bare (-111) surface of monoclinic HfO2, Cl atom (bonded to Hf of the surface) of the adsorbed product of the step HfCl4 → HfCl3* + Cl*, areal coverage of 0.76 per square nanometer / PBEsol ΔSCF on r2SCAN+rVV10 geometries (remark: not checked against measurements; the product may have lower forms) / core-level Cl 2p3/2 binding-energy shift (relative to Cl bonded to Hf in gaseous HfCl4) -3.46 eV
pristine GaAs(110), Cl atom (bonded to Hf, and to Ga of the surface; one of 2 alike) of intact adsorbed HfCl4, areal coverage of 0.74 per square nanometer / r2SCAN ΔSCF on r2SCAN+rVV10 geometries (remark: not checked against measurements) / core-level Cl 2p3/2 binding-energy shift (relative to Cl bonded to Hf in gaseous HfCl4) -2.13 eV / initial-state part of the Cl 2p3/2 shift (relative to Cl bonded to Hf in gaseous HfCl4) -0.18 eV / final-state (screening) part of the Cl 2p3/2 shift (relative to Cl bonded to Hf in gaseous HfCl4) -1.95 eV